DFT results

1. amorphous InGaZnO_x (In/Ga/Zn molar ratio 1/1/4), In atom (bonded to 5 O; 2.47 Å from the defect) at interstitial H (charge +1; as a hydroxyl; nearest metals In at 2.5 Å, Zn at 2.5 Å, Zn at 2.5 Å, Zn at 2.7 Å and In at 2.8 Å): HSE06 on r²SCAN geometries (remark: such values missed their lab check, which had only other elements; a learned potential made the glass; includes a lasting rearrangement of the glass) ¹¹⁵In quadrupolar coupling constant C_Q 226 MHz
2. amorphous InGaZnO_x (In/Ga/Zn molar ratio 5/1/3), In atom (bonded to 5 O; 3.58 Å from the defect) at interstitial H (charge -1; as H on metal; nearest metals In at 2.0 Å, In at 2.0 Å, Zn at 2.4 Å, Zn at 2.8 Å and In at 3.6 Å): LAK on r²SCAN geometries (remark: such values missed their lab check, which had only other elements; a learned potential made the glass; usually not the lowest form at this charge) ¹¹⁵In quadrupolar coupling constant C_Q 227 MHz
3. amorphous In-Ga-Zn oxide (In:Ga:Zn = 3:1:1), In atom (bonded to 5 O; 3.81 Å from the defect) at an O vacancy holding one H (charge +1; as H on metal; the missing O was bonded to 3 In and 1 Ga; nearest metals Ga at 2.0 Å, In at 2.3 Å, In at 2.4 Å, In at 2.5 Å and In at 2.9 Å): HSE06 on r²SCAN geometries (remark: such values missed their lab check, which had only other elements; a learned potential made the glass) ¹¹⁵In quadrupolar coupling constant C_Q 177 MHz
4. amorphous InGaZnO_x (In/Ga/Zn molar ratio 10/1/1), In atom (bonded to 7 O; to 5 O without the defect; 3.96 Å from the defect) at an O vacancy holding two H (charge 0; as two H on metals; the missing O was bonded to 3 In and 1 Zn; nearest metals In at 2.1 Å, In at 2.2 Å, Zn at 2.3 Å, In at 3.1 Å and In at 3.2 Å): LAK on r²SCAN geometries (remark: such values missed their lab check, which had only other elements; a learned potential made the glass; the sign means little, as η is near 1) ¹¹⁵In quadrupolar coupling constant C_Q -176 MHz
5. a-InZnO (In:Zn = 1:2), In atom (bonded to 6 O at 2.09 to 2.36 Å), defect-free, quenched sample 1: LAK on r²SCAN geometries (remark: such values missed their lab check, which had only other elements; a learned potential made the glass) ¹¹⁵In quadrupolar coupling constant C_Q 265 MHz
6. amorphous-phase In2O3, In atom (bonded to 5 O at 2.02 to 2.21 Å), defect-free, quenched sample 1: LAK on r²SCAN geometries (remark: such values missed their lab check, which had only other elements; a learned potential made the glass) ¹¹⁵In quadrupolar coupling constant C_Q 199 MHz
7. a-InGaO (In:Ga = 3:1), In atom (bonded to 6 O; 2.45 Å from the defect) at interstitial H (charge -1; as H on metal; nearest metals Ga at 1.5 Å, In at 2.3 Å, In at 2.5 Å, In at 3.3 Å and Ga at 3.4 Å): LAK on r²SCAN geometries (remark: such values missed their lab check, which had only other elements; a learned potential made the glass; usually not the lowest form at this charge; includes a lasting rearrangement of the glass) ¹¹⁵In quadrupolar coupling constant C_Q -261 MHz
8. amorphous In-Ga-Zn oxide (In:Ga:Zn = 2:1:3), In atom (bonded to 5 O; 3.60 Å from the defect) at an O vacancy holding one H (charge +1; as H on metal; the missing O was bonded to 2 In and 1 Zn; nearest metals Zn at 1.8 Å, In at 2.0 Å, In at 2.3 Å, In at 3.3 Å and Zn at 3.5 Å): LAK on r²SCAN geometries (remark: such values missed their lab check, which had only other elements; a learned potential made the glass) ¹¹⁵In quadrupolar coupling constant C_Q -134 MHz